Computed values

Within ωB97M-V//ωB97X-D3(BJ), the gas-phase dissociation BMe(AsH3)⁻ → B(AsH3) + CH3⁻ (remark: not checked against measurements; the ion is at best metastable) is found to have a ΔE_diss(0 K) of 3.82 eV.

the gas-phase dissociation SiHMe(OEt)⁻ → SiMe(OEt)⁻ + H was studied in ωB97M-V//ωB97X-D3(BJ) (remark: not checked against measurements), where its ΔE_diss(0 K) equals 3.28 eV.

the gas-phase dissociation HfEtCl3⁺ → HfEtCl2⁺ (rearranged) + Cl was studied in ωB97M-V//ωB97X-D3(BJ) (remark: not checked against measurements), where its ΔE_diss(0 K) equals 3.07 eV.

the gas-phase dissociation IrCp(CO)(PMe3)⁺ → IrCp(CO) + PMe3⁺ was studied in ωB97M-V//ωB97X-D3(BJ) (remark: not checked against measurements; a ground state's spin is unsure), where its ΔE_diss(0 K) equals 4.63 eV.

the gas-phase dissociation GeMe(OMe)⁺ → Ge(OMe)⁺ + CH3 was studied in ωB97M-V//ωB97X-D3(BJ) (remark: not checked against measurements), where its ΔE_diss(0 K) equals 0.97 eV.

Within ωB97M-V//ωB97X-D3(BJ), the splitting of MnI(CO)5⁺ in vacuum into neutral MnI(CO)4 and the CO cation (remark: not checked against measurements; the double hybrid and the other functionals disagree) is found to have a ΔE_diss(0 K) of 7.27 eV.

the gas-phase dissociation InMe2(NH2)⁻ → InMe(NH2) + CH3⁻ was studied in ωB97M-V//ωB97X-D3(BJ) (remark: not checked against measurements), where its ΔE_diss(0 K) equals 2.90 eV.

Within ωB97M-V//ωB97X-D3(BJ), the splitting of W(CO)4(PH3)⁺ in vacuum into neutral W(CO)3(PH3) and the CO cation (remark: not checked against measurements; far from the other functionals) is found to have a ΔE_diss(0 K) of 8.71 eV.